crystal; system; method; remark; optical effective mass (undoped host with as many electrons in rigid bands) [m_e]; unscreened plasma energy (undoped host with as many electrons in rigid bands) [eV]
2H-phase MoS₂ (P63/mmc) with 12.5% substitution of Re for Mo (dopant density 2.3×10²¹ cm⁻³); layered bulk, neutral dopants in a periodic supercell, undoped r2SCAN+rVV10 lattice parameters, without SOC; HSE06 on r2SCAN+rVV10 geometries; this method missed its lab check; 0.759; 2.05